rev-vdW-DF2//r2SCAN+rVV10 run on hydroxylated α-cristobalite SiO2(101) with 4.9 single silanols per nm², etch step (*O)SiF3 + HF(g) + H2O(g) → *OH + H2O(g) + SiF4(g) (HF breaking the last Si-O back bond, with H2O as the proton's relay; once the site has reacted with 2 HF), simulation cell with a 1.63 nm² cross-section parallel to the surface (remark: r2SCAN+rVV10 missed its lab check on barriers) finished: activation barrier relative to the adsorbed state = 0.98 eV, saddle-point energy relative to the separated reactants = -0.31 eV, reverse barrier height referenced to the adsorbed products = 0.69 eV, overall barrier including desorption (largest rise from any state to a later one) = 1.15 eV
RPBE//r2SCAN+rVV10 run on Ge(110) with one H on each top Ge atom, etch step Br2(g) → Br (on a further H) + Br (on the site's own Ge and its neighbour Ge), with the surface's Ge-Ge (the named bond) and Ge-Ge and Ge-H parted, which frees HBr (the first reaction of Br2 near the Ge-Ge back bond of (*Ge)(*GeH)GeBr2; once the site has reacted with 1 HBr), simulation cell with a 1.36 nm² cross-section parallel to the surface (remark: r2SCAN+rVV10 missed its lab check on barriers; a lower path may exist; another bond may react more easily) finished: activation barrier relative to the adsorbed state = 0.50 eV, saddle-point energy relative to the separated reactants = 0.50 eV, E_a,rev = 1.37 eV